Task: estimate the LDA result for YSc₂Al₂N₅ (Immm) (remark: doubtful: it includes the strain energy of another functional's geometry).
Answer: mixing enthalpy with respect to Immm YSc₄N₅ and Immm YAl₄N₅ 103.7 meV atom⁻¹